r²SCAN+rVV10 gives PbTiO3 perovskite ((111) film at -2% biaxial strain, space group P1) (remark: not checked against measurements; functionals give different space groups; one mode may be slightly unstable) an energy cost of straining the stress-free cell of 35.4 meV per formula unit and a ½(σ_11 + σ_22) in the film plane (positive when tensile) of -3.1 GPa.

r²SCAN on r²SCAN+rVV10 geometries gives a C atom (in C9H21O3Ti; bonded to 3 H and C; one of 6 alike) of reacted Ti(OiPr)4 (split into C9H21O3Ti (on Mo and O) and C3H7O (on Mo)) on Mo(110) surface with a 1/2 ML (2×1) oxygen overlayer in threefold sites (coverage 0.55 per nm²) (remark: other products may be lower) a ground-state Bader charge of C of -0.01 e, a final-state Bader charge of C, including the core-hole charge of -1.08 e, a number of electrons gained by the adsorbate on core-hole formation from Bader analysis, which overestimates the charge transfer of 0.36 and a max–min spread in initial-state C 1s chemical shifts among like atoms of 0.24 eV.

rev-vdW-DF2 predicts that the band of the O-H stretch of weakly hydrogen-bonded OH bonded to Si (4 modes per cell) at the reacting site before the step O-MoOCl3* + NH3 → O-MoOCl2(NH2)* + HCl (earlier: MoOCl4 binds at O-H and loses Cl as HCl) on α-cristobalite SiO2(101) with 4.9 single silanols per nm² (1.6 nm² cell) (remark: such values missed their lab check in r2SCAN+rVV10) has an intensity-weighted band centre (harmonic) of 3615 cm-1.

HISS gives Si on As's site next to a vacancy of As in zinc-blende GaAs in F-43m (net spin 1 μB at charge +1 and 0 μB at charge 0) (remark: one charge is never the lowest (negative U); from an extrapolated curve; such values missed their lab check) a reorganization energy in charge state +1, from the optimized geometry of charge state 0 of 0.89 eV.

r2SCAN gives the cadmium interstitial in tetragonal Ti2N in P4_2/mnm (remark: not checked against measurements) a dissolution energy of Cd, referenced to bulk Cd of 6.42 eV.

HSE06 on r²SCAN geometries predicts that an In atom (bonded to 5 O; 3.31 Å from the defect) at interstitial H (charge +1; as a hydroxyl; nearest metals Ga at 2.6 Å, In at 2.7 Å, In at 2.8 Å, In at 2.9 Å and Zn at 3.3 Å) in amorphous In-Ga-Zn oxide (In:Ga:Zn = 5:1:6) (remark: such values missed their lab check, which had only other elements; a learned potential made the glass) has a ¹¹⁵In nuclear quadrupole coupling constant (C_Q) of 286 MHz.

r²SCAN+rVV10 predicts that a Nb adatom on bare TiC(100) (unreacted with the surface) (remark: this method missed its lab check) has a −E_ads, relative to the free atom (positive for stable adsorption) of 4.55 eV.

PBEsol on r²SCAN geometries predicts that iridium diffusion via vacancies in hexagonal HfB2 in P6/mmm (on Hf's site, paired with a vacancy of Hf, rich limits set by the pure elements or spontaneous vacancies, ignoring other compounds) (remark: the same calculation in r2SCAN missed its lab check; may not be converged with the cell's size; diffusion in real samples may be far faster) has a Hf-rich activation energy for diffusion via equilibrium vacancies of 9.72 eV and a B-rich activation energy for diffusion via equilibrium vacancies of 6.48 eV.

HSE06 ΔSCF on r²SCAN+rVV10 geometries predicts that a C atom (bonded to 3 H and N; one of 6 alike) of intact adsorbed ZrCp(NMe2)3 on hydroxyl-covered monoclinic ZrO2(-111) with a bridging OH density of 4.5 × 10¹⁴ cm⁻² (coverage 0.75 per nm²) (remark: not checked against measurements; partly dissociated, with a bond stretched by over 18%; a bond of the surface opens) has a C 1s binding energy shift with respect to C bound to 3 H and one N in gas-phase CpZr(NMe2)3 of -1.11 eV.

r2SCAN gives a Si vacancy near the interface of SiO2 on 4H-SiC(1-100) (1.9 Å into the 4H-SiC from interface 1, at a site bonded to 4 C) (remark: one site in one model; shallow levels aren't counted; the defect moves or rebonds away from this site; its rebonding leaves an atom further out short of a bond; a broken-symmetry spin state) a q(E_F = E_VBM), 4H-SiC of 2 e and a stable defect charge in the n-type limit (E_F = E_CBM) of 4H-SiC of -2 e.

r2SCAN predicts that N on O's site next to a vacancy of Y in cubic Y2O3 in Ia-3 (charge 0, C1 symmetry, atom: the defect's N, with 1 O and 2 Y as neighbours) has an on-site force constant along the stiffest axis (all other atoms fixed) of 58.4 eV/Å², an on-site force constant along the intermediate principal axis (all other atoms fixed) of 2.25 eV/Å² and an on-site IFC (softest axis, other atoms fixed) of 1.59 eV/Å².

rev-vdW-DF2//r²SCAN+rVV10 gives GaN(0001) (0.75 ML OH and 0.25 ML H2O filling the Ga top sites) + 3.8 HCl adsorbed per nm² (1.05 nm² cell) (remark: a rebuilt layer, which a real surface needn't reach; the polar slab has an unscreened field; the starting surface has a lower form) an E_vac(modified) − E_vac(unmodified), each relative to the potential deep in the slab of 0.29 eV.